Computed values

CaGa₂, slab cut parallel to the (101̄0) plane, about 8 Å thick, with aluminum in place of the outermost gallium
functional: r2SCAN
electron work function: 4.53 eV

C54 TiSi2 in Fddd, (001) surface, 8.5 Å film
functional: PBEsol
mean nearest-neighbor separation: 2.504 Å
geometric slab thickness excluding atomic radii: 6.396 Å
smallest interatomic separation: 2.481 Å

cubic CoCu₂ in Fm3̄m
functional: PBE
minimum optical phonon frequency ω_min at the Γ point (imaginary modes negative): 165.3 cm⁻¹

monoclinic TaNbC in P2/m, Sn_Ta (site 1 of 2), 1 out of 8
functional: PBE
ΔE_sub: 3.17 eV

rhombohedral TaCo₂ in R3̄m, neutral Ta_Co (site 1 of 2), 24-atom supercell at +1% (111) epitaxial strain
functional: PBE
near-Fermi-level density of states (DOS, window half-width ≈ 0.4 eV): 1.302 states/eV per atom

hexagonal NiFe(112̄0) in P6̄m2, t_film = 6.2 Å
functional: PBEsol
maximum local spin moment: 2.952 μ_B

trigonal Ti₂TaN₃ in P3̄m1, neutral v_Ta, relative to the pure elements, supercell of 48 atoms
functional: PBEsol
E_f: 0.59 eV

cubic CsKS(110) in F4̄3m, t_film = 10.9 Å
functional: RPBE
EA: 0.50 eV

LiNbO3-type lithium tantalate(112̄0), t_film = 10.3 Å
functional: HSE06@PBE
EA: 2.70 eV

tetragonal NiRu(101) in P4/mmm, t_film = 12.7 Å
functional: AM05
remark: doubtful: it includes the strain energy of another functional's geometry
γ_surf: 2.56 J/m²

B2 ScRh in Pm3̄m, neutral Rh_Sc, 32-atom supercell
functional: r2SCAN+D3(BJ)-ATM
remark: doubtful: the moment doesn't fit the electron count, so bands are partly filled on this k-mesh
total spin moment per cell: 1.446 μ_B
maximum local spin moment: 0.583 μ_B

rhombohedral Al₅P₂As₃(112̄0) in R3m, t_film = 7.9 Å
functional: LAK
remark: doubtful: it includes the strain energy of another functional's geometry
γ_surf: 0.93 J/m²

TaNb4N5 in P-6m2, Bi substituting for Nb (site 1 of 2), 25% Bi
functional: PBEsol
near-Fermi-level density of states (DOS, window half-width ≈ 0.4 eV): 0.314 states/eV per atom

rhombohedral Tl₃SbS₃ in R3m, neutral Sb_S, relative to the pure elements, supercell of 28 atoms
functional: PET-OMat-S (machine-learned potential)
E_f: 1.72 eV

4H-Ge in P63/mmc, (0001) surface, 6.7 Å film, hydrogen-capped
functional: LAK
EA: 3.72 eV

Rb2CdCl4 in I4/mmm, neutral Cd interstitial, 35-atom cell, from the pure elements
functional: PBEsol
E_f: 1.33 eV

orthorhombic MgCdZn₂O₄ in Amm2
functional: PBEsol
length of lattice vector a: 3.316 Å
lattice parameter b: 7.837 Å
c: 8.249 Å
crystallographic density Dx: 5.135 g cm⁻³
mean nearest-neighbor separation: 1.986 Å
smallest interatomic separation: 1.962 Å

fcc nickel(110), t_film = 6.1 Å
functional: PBEsol
mean nearest-neighbor separation: 2.366 Å
geometric slab thickness excluding atomic radii: 4.708 Å
smallest interatomic separation: 2.354 Å

orthorhombic HfPdSi(001) in Pnma, t_film = 15.2 Å
functional: PBE
mean nearest-neighbor separation: 2.578 Å
geometric slab thickness excluding atomic radii: 13.79 Å
smallest interatomic separation: 2.473 Å

monoclinic SnPtTe₄ in P2/m, neutral Cᵢ, relative to the pure elements, supercell of 24 atoms
functional: MACE-MPA-0 (machine-learned potential)
E_f: 3.38 eV

hexagonal sodium antimonide(101̄0), t_film = 4.6 Å
functional: WC
calculated band gap: 0.40 eV
observed: bulk Na3Sb (α, P63/mmc): band gap = 1.1 eV

cubic Mo₆GaAl in Pm3̄, neutral v_Ga, relative to the pure elements, supercell of 32 atoms
functional: PBEsol
E_f: 3.77 eV

orthorhombic BaScO₂I in Cmcm, neutral v_I, relative to the pure elements, supercell of 30 atoms
functional: PBEsol
E_f: 3.35 eV

tetragonal NbS₂ (niobium disulfide) in P4₂/mnm, (100) facet, t_film = 9.0 Å
functional: LDA
electron work function: 5.69 eV

rhombohedral TiTaC₂(112̄0) in R3̄m, t_film = 4.6 Å
functional: PBEsol
near-Fermi-level density of states (DOS, window half-width ≈ 0.2 eV): 0.526 states/eV per atom

tetragonal FeNi₂ in I4/mmm, Co_Fe, 20% Co substitution
functional: PBEsol
length of lattice vector a: 2.463 Å
c: 10.46 Å
mean dopant–neighbour distance over the 12 closest atoms: 2.451 Å
volumetric strain based on volume per atom: -0.427 %

trigonal MgZn₅O₆ in P3m1, N_O (site 5 of 6), 5.56% N substitution
functional: PBEsol
calculated largest gap near EF: 0.809 eV
calculated highest occupied to lowest unoccupied eigenvalue gap: 0.000 eV

TaSi4C5 in P3m1
functional: PBEsol
length of lattice vector a: 3.135 Å
c: 13.04 Å

MgZnGeSiN4 in P1
functional: PET-MAD-S 1.6+D3(BJ) (machine-learned potential)
bulk modulus B: 182 GPa

orthorhombic Nb₂CuAl in Pmmm, subjected to +1% equibiaxial strain parallel to (001), a {100} plane of the underlying tetragonal lattice
functional: PBEsol
length of lattice vector a: 2.851 Å
lattice parameter b: 4.031 Å
c: 5.425 Å

hexagonal Tl₃Br₂I in P6̄m2
functional: PBEsol
volume: 36.7 Å3/atom

paraelectric cesium dihydrogen phosphate, neutral Oᵢ, 32-atom supercell
functional: HSE06
remark: doubtful: the cell's symmetry or starting geometry may have kept it from a lower structure
calculated largest gap near EF: 3.286 eV
calculated highest occupied to lowest unoccupied eigenvalue gap: 3.286 eV
maximum local spin moment: 1.392 μ_B